Computed values

compound; system; theory; remark; IAO atomic charge of zinc in the electronic ground state [e]
all-amorphous Al2O3-on-InGaZn4O7 stack; "Zn atom (bonded to 4 O at 1.88 to 2.13 Å; 0.3 Å into the amorphous InGaZn4O7 from the interface) in a stack"; HSE06; one small model of the interface; 1.51